Simulation summary

At the r²SCAN level, tetragonal Ca₄Al₆CrO₁₆ (I4̄) shows a mean electron effective mass of 19.00 m_e.
According to r2SCAN+rVV10, monoclinic C₁₁H₁₄O₄ (P2₁) has a mean electron effective mass of 7.80 m_e.
At the r2SCAN+rVV10 level, LiHgI3 (Cmc21) shows a mean electron effective mass of 0.49 m_e.
At the r²SCAN level, monoclinic Na₂ZnRh₂O₆ (C2/m) shows a mean electron effective mass of 5.20 m_e.
At the r2SCAN+rVV10 level, tetragonal BaSiP₂ (I4̄2d) shows a mean electron effective mass of 0.47 m_e.
At the r²SCAN level, pyrochlore La₂Hf₂O₇ (Fd3̄m) shows a mean electron effective mass of 4.40 m_e.
At the r2SCAN+rVV10 level, monoclinic Na₂Pb₃PuS₆ (C2/m) shows a mean electron effective mass of 12.00 m_e.
According to r²SCAN, orthorhombic Ra₂PuN₃ (Cmcm) has a mean electron effective mass of 0.77 m_e.
At the r2SCAN+rVV10 level, monoclinic SnI₂O₆F₂ (P2₁) shows a mean electron effective mass of 1.10 m_e.
At the r2SCAN+rVV10 level, monoclinic Cs₂Au₂PaTe₄ (C2/m) shows a mean electron effective mass of 8.00 m_e.
According to r²SCAN, orthorhombic Ca₃MgSn₂ (Ibam) has a mean electron effective mass of 0.40 m_e.
According to r2SCAN+rVV10, monoclinic Ba₂Ag₂SeS₂ (C2/m) has a mean electron effective mass of 0.36 m_e.
According to r2SCAN+U, triclinic Mg₂Mn₃O₇ (P1̄) has a mean electron effective mass of 1.40 m_e.
According to r2SCAN+rVV10, orthorhombic Br (Cmce) has a mean electron effective mass of 2.30 m_e.
According to r²SCAN, tetragonal Li₃PaO₄ (I4/mmm) has a mean electron effective mass of 19.00 m_e.
According to r2SCAN+U, orthorhombic In₂TiO₃ (Pnma) has a mean electron effective mass of 0.54 m_e.